crystal	case	method	remark	mixing enthalpy ΔH$_{mix}$ with respect to Bi$_{4}$S$_{3}$Se$_{3}$ and Sb$_{4}$S$_{3}$Se$_{3}$ in the same 2D structure [meV atom⁻¹]
Bi$_{5}$Sb$_{3}$S$_{6}$Se$_{6}$	atomically thin sheet	DFT (LDA)	doubtful: it includes the strain energy of another functional's geometry	1.685
BiSb$_{7}$S$_{6}$Se$_{6}$	atomically thin sheet	PET-OMat-S (machine-learned potential)	doubtful: it includes the strain energy of another functional's geometry	-0.925